When Ir3Cr [Pm-3m] is calculated with optPBE-vdW, the cell volume per atom is 14.1 A^3/atom.